Calculated properties

Within RPBE ΔSCF on r2SCAN+rVV10 geometries, a surface Co atom (bonded to 9 Co, and to Cl of the adsorbate; 0.1 Å above the adsorbate-free surface's top heavy atom; one of 3 alike) beside adsorbed atomic Cl on Co(0001) (clean surface) (at a coverage of 1.19/nm²) (remark: about the mean of a spin-split line) is found to have a Co 2p3/2 core-level shift with respect to the substrate line of -0.20 eV.

A surface O atom (bonded to H and 2 Hf, and to Hf of the adsorbate; 1.1 Å below the adsorbate-free surface's top heavy atom) beside the adsorbed product of the step O-Hf(NEtMe)3* + H2O → O-Hf(NEtMe)2(OH)* + HNEtMe (earlier: Hf(NEtMe)4 binds at O-H and loses NEtMe as HNEtMe) on a-HfO2 with OH coverage of 6.7 nm⁻² (at a coverage of 0.84/nm²) was studied in PBEsol ΔSCF on r2SCAN+rVV10 geometries (remark: its lab check passed, but had no case like this; one small patch, and a learned potential made the glass; the product may have lower forms), where its O 1s binding energy (referenced to the vacuum level of the adsorbate-free surface, calibrated to one measured line) equals 536.69 eV and its O 1s core-level shift with respect to the substrate line equals 2.18 eV.

A C atom (bonded to H and 2 C, and to Si of the surface; one of 2 alike) of intact adsorbed CoCp(CO)2 on bare NiSi(010), in the setting Pnma, whose b is the shortest axis (coverage 0.89 per nm²) was studied in r2SCAN+rVV10 (remark: the thin slab distorts; the surface is metastable, as it has a lower form; partly dissociated, with a bond stretched by over 18%), where its d_C-H equals 1.10 Å, its smallest bond length d(C–C) equals 1.55 Å, its length of the longest carbon–carbon bond equals 1.58 Å, its length of the C-Si bond to the substrate equals 1.91 Å and its height above the topmost non-hydrogen atom of the adsorbate-free surface equals 1.7 Å.

Within HSE06, the Ag-Li pair (Ag_{Zn}–Li_{Zn}) in wurtzite zinc oxide (space group P63mc) (lowest-energy configuration for each charge state) (remark: not checked against measurements) is found to have a formation energy change ΔE_form of the defect in charge state 0 for a -1.5% hydrostatic change in cell volume of 50 meV, a formation energy change ΔE_form of the defect in charge state 0 for a +1.5% hydrostatic change in cell volume of -58 meV, an E_form(ε_biax = -2%) − E_form(ε_biax = 0), (001) plane, q = 0 of 125 meV, an E_form(ε_biax = +2%) − E_form(ε_biax = 0), (001) plane, q = 0 of -177 meV, a strain-induced shift in formation energy for the lowest-energy defect orientation, uniaxial stress along [100], -1% strain, q = 0 of 0 meV and a strain-induced shift in formation energy for the lowest-energy defect orientation, uniaxial stress along [100], +1% strain, q = 0 of -50 meV.